Computed values

Crystal & Case & Method & Remark & log10 diffusion coefficient (cm²/s) of the defect with charge +2 at T = 100 °C & log10 diffusion coefficient (cm²/s) of the defect with charge +2 at T = 200 °C & log10 diffusion coefficient (cm²/s) of the defect with charge +2 at T = 300 °C & log10 diffusion coefficient (cm²/s) of the defect with charge +2 at T = 400 °C \\
\hline
low-density a-InGaZnO$_4$ containing one V_O, ρ = 5.53 g cm⁻³ & model 1 (168 atoms/cell) & r2SCAN + transition-state theory & a learned potential made the glass; not checked against measurements & -20.4 & -16.5 & -14.0 & -12.2 \\